Q: What does LAK on r²SCAN geometries give for an O atom (bonded to 2 In and 2 Zn; 3.16 Å from the defect) at an O vacancy (charge +2; the missing O was bonded to 3 In and 1 Zn; nearest metals In at 2.0 Å, Zn at 2.3 Å, In at 2.4 Å, In at 2.7 Å and In at 3.5 Å) in amorphous In-Zn-O with In:Zn = 1:3 (remark: such values missed their lab check; a learned potential made the glass; includes a lasting rearrangement of the glass)?
A: The quadrupole coupling C_Q of ¹⁷O is 2.41 MHz.

Q: What does ωB97M-V/SMD//B3LYP-D4 give for the first transition state in the aqueous cleavage of the Si-N bond of Si(NHSiH3)2(NH2)-NHSiH3 (a cluster model of silicon nitride) by HF with H3PO4 (3 further explicit waters, etchant at 1 mol/L, its parts already together, associative path; at this point: Si-F forms and H transfer)?
A: The Si-N Wiberg bond order (bond to the leaving group) is 0.78, the intrinsic atomic orbital charge on the central Si is 1.75 e, the intrinsic atomic orbital charge on the leaving N is -1.15 e and the Si-F Wiberg bond order (forming bond) is 0.07.

Q: What does HSE06 give for a S–F defect pair (S_O–F_i) in low quartz (silicon(IV) oxide) (charge 0, spin 1/2, about C1 symmetry, nucleus: O with 2 Si at 1.61 to 1.62 Å, 2.88 Å from the atom with the most spin)?
A: The principal ¹⁷O hyperfine value (smallest in size) is -10.4 MHz, the principal ¹⁷O hyperfine value (middle in size) is -10.5 MHz, the principal ¹⁷O hyperfine value (largest in size) is -21.2 MHz and the core-polarization part of the isotropic ¹⁷O hyperfine coupling is 2.50 MHz.

Q: What does PBEsol ΔSCF on r²SCAN+rVV10 geometries give for a Mo atom (bonded to 6 C) of intact adsorbed Mo(CO)6 on pristine (001) facet of C54-type TiSi2 (θ = 0.64 nm⁻²) (remark: not checked against measurements; the thin slab distorts; the surface is metastable, as it has a lower form; at best metastable, as a reacted form is lower; less sure for a transition metal in a compound)?
A: The core-level Mo 3d5/2 binding-energy shift (relative to Mo bonded to 6 C in gaseous hexacarbonylmolybdenum, after adding the adsorbate-free surface's work function) is -3.00 eV.

Task: estimate the HSE06 result for a C–Si defect pair (C_O–Si_Hf) in o-hafnium dioxide (space group Pca2_1) (charge +1, spin 1/2, on the O site with 4 Hf at a mean 2.18 Å, about C1 symmetry, nucleus: O with 3 Hf at 2.07 to 2.13 Å, 2.67 Å from the atom with the most spin) (remark: the electron may be partly the host's own).
Answer: net p spin on the atom (in its PAW sphere) 0.023 electrons

Q: What does TASK give for interstitial H near the interface of orthorhombic HfO2(100) on amorphous SiO2 (0.9 Å into the amorphous SiO2 from interface 1, bonded to 1 O at charge +1, bonded to 1 Si at charge -1) (remark: one site in one model; the same calculation in HSE06 missed its lab check)?
A: The transition level above valence band of orthorhombic HfO2 (+1/-1) is 3.34 eV.

Task: estimate the ωB97M-V//ωB97X-D3(BJ) result for the gas-phase dissociative electron attachment e⁻ + TiCl4(py) → TiCl3(py) + Cl⁻ (py: pyridine) (remark: not checked against measurements).
Answer: thermochemical threshold energy at 0 K -0.78 eV

Task: estimate the r2SCAN result for vacancy-assisted Ta migration in niobium(III) nitride (space group P-6m2) (occupying the Nb lattice site, associated with a missing Nb atom).
Answer: Bader charge of Ta (at the transition state) 1.83 e, magnetic moment of Ta (at the transition state) 0.02 μB, relaxation volume (at the transition state) -2.2 Å³ and shortest Ta-N distance (at the transition state) 2.14 Å

Task: estimate the rev-vdW-DF2//r²SCAN+rVV10 result for a neutral Se atom on As's site in clean GaAs(001) beta2(2x4) (surface cell area 2.55 nm²) (remark: r2SCAN+rVV10 missed its lab check; includes a rearrangement of the surface; the reference has a trapped carrier, so it depends on that one's depth).
Answer: segregation energy from the seventh atomic layer to the third atomic layer (a fourfold site) (negative if favourable) -0.32 eV and segregation energy from the seventh atomic layer to the third atomic layer (a threefold site next to one anion) (negative if favourable) -0.65 eV

Task: estimate the HSE06 result for an added N atom (bonded to 3 Si at 1.78 to 1.79 Å; 2.5 Å into the 4H-SiC from the interface) at N on C's site with added H (charge 0; 2.1 Å into the 4H-SiC from the interface) in a stack of SiO2 layer on the 4H-SiC(11-20) surface (remark: one small model of the interface).
Answer: intrinsic-atomic-orbital (IAO) charge of N (ground state) -1.05 e

Q: What does optB86b-vdW on r²SCAN geometries give for Ta_i diffusion in trinickel silicide (space group Pm-3m) (remark: not checked against measurements; a lower, disordered structure isn't counted)?
A: The migration barrier (in all three dimensions) is 1.95 eV and the solution energy at the highest saddle (against bulk Ta) is 5.61 eV.

Q: What does DD-r²SCAN give for Ni incorporated on the Mg sublattice (Ni_Mg) in magnesium monoxide (net spin moment: 2 μB for charge 0, 1 μB for charge -1)?
A: The mass-weighted displacement ΔQ between the charge states (0/-1) is 1.39 amu^½ Å and the largest displacement of an atom between the charge states (0/-1) is 0.14 Å.